DD-PBE0 on HSE06 geometries predicts that Sn_In–Zn_In in bixbyite indium sesquioxide (charge +1, spin 1/2, on the In site with 6 O at a mean 2.19 Å and the In site with 6 O at a mean 2.19 Å, about C1 symmetry, nucleus: In with 6 O at 2.12 to 2.26 Å, 2.26 Å from the atom with the most spin) (remark: a lower, rearranged state exists) has a quadrupolar coupling constant C_Q of ¹¹⁵In of 169 MHz and a local spin population from Voronoi analysis of -0.006 electrons.